Simulation summary

formula; space group; theory; free-carrier plasma frequency [eV]; ⟨v_F²⟩^(1/2) [×10⁶ m/s]; ħω_ln [meV]; ħω̄_2 [meV]; Eliashberg function moment 2∫ω α²F(ω) dω [meV²]; median phonon energy weighted by α²F(ω)/ω [meV]
NiP (nickel monophosphide); Cmc2₁; r2SCAN; 2.7; 0.32; 21; 26; 190; 20